Calculated properties

When ordered In$_{0.75}$Al$_{0.25}$Sb$_{0.75}$As$_{0.25}$ (Pm, #6) is calculated with MS-PBEl, the volume is 32.4 Å³ per atom. We ran DFT (LDA) on a neutral B interstitial in YbSi3 (I4/mmm) (64-atom cell) and found that its density of states within about 0.4 eV of the Fermi level is 0.344 states/eV per atom. When As$_{Te}$ (next to 2 Ba and 2 La) in BaLa$_{2}$Te$_{4}$ (Cmcm, #63) (1 out of 16) is calculated with DFT (r2SCAN), the net spin moment of the cell is 1 μB and the largest spin moment on one atom is 0.571 μB. We ran DFT (LDA) on Ag$_{Zn}$ (next to 4 Nb and 8 Zn) in ZrNbZn$_{6}$ (P4/mmm, #123) (1 out of 24) and found that its density of states within about 0.4 eV of the Fermi level is 0.582 states/eV per atom. We ran DFT (r2SCAN) on a neutral Mg vacancy (next to 3 S and 1 Se) in Mg2Cd3SSe4 (Cm) (30-atom cell) (remark: doubtful: the moment doesn't fit the electron count, so bands are partly filled on this k-mesh) and found that its net spin moment of the cell is 1.556 μB and its largest spin moment on one atom is 0.251 μB. When Ca$_{6}$Zn$_{5}$Ga (010) (Cmmm, #65) (film thickness 22.9 Å) is calculated with r2SCAN+SOC, the work function is 3.07 eV. We ran DFT-PBEsol on Ca$_{2}$MgRh$_{2}$ (100) (P4/mbm, #127) (film thickness 6.9 Å) and found that its surface energy is 1.18 J/m². We ran DFT-PBEsol on BaPdCuGa$_{2}$ (P4/nmm, #129) and found that its lowest optical phonon at the zone centre (negative if imaginary) is 64.98 cm⁻¹.